DFT results

Calculations on Si-on-C substitution near the SiO2/4H-SiC interface in polar-face model 3 (3.8 Å into the 4H-SiC from interface 1, the Si face, (0001), of 4H-SiC against SiO2, at a site bonded to 4 Si, Fermi level at the VBM of 4H-SiC, against Si and graphite) with hybrid DFT (HSE06) (remark: one site in one model; not checked against measurements) yield a defect formation energy in charge state +2 of 3.89 eV, a defect formation energy in charge state +1 of 3.55 eV and a defect formation energy in charge state 0 of 3.83 eV.

With optB88-vdW//rev-vdW-DF2, we obtain for atomic N adsorbed on Ru(0001) precovered with 1.3 hfac per nm² (1.59 nm² cell, hfac: hexafluoroacetylacetonate) (remark: the same calculation in rev-vdW-DF2 missed its lab check on clean surfaces) an E_f (vs. NH3(g), H2(g)) of -0.43 eV.

With r2SCAN+rVV10//rev-vdW-DF2, we obtain for CH2C(C)CH adsorbate on D0₂₃-type ZrAl3(110), Al termination (remark: the same calculation in rev-vdW-DF2 missed its lab check) an E_f (vs. CH4(g), H2(g)) of 5.06 eV.

Calculations on Rh(acac)2 adsorbed on Rh(100) (acac: acetylacetonate) with optB88-vdW//rev-vdW-DF2 (remark: the same calculation in rev-vdW-DF2 missed its lab check) yield a formation energy (reference phases: Rh(s), CH4(g), H2O(g), H2(g)) of 7.99 eV.